Computed values

| crystal | system | functional | remark | BE(Ga 2p3/2) relative to E_vac of the surface prior to adsorption (single-line experimental calibration) [eV] |
|---|---|---|---|---|
| clean GaN(10-10) surface | surface Ga atom (bonded to 3 N, and to Cl of the adsorbate; 0.1 Å below the adsorbate-free surface's top heavy atom; one of 2 alike) beside intact adsorbed TiCl4, adsorbed at an areal density of 1.01/nm² | HSE06 ΔSCF on r2SCAN+rVV10 geometries | its lab check passed, but had no case like this; partly dissociated, with a bond stretched by over 18%; its calibration, in a metal, may not carry over | 1122.56 |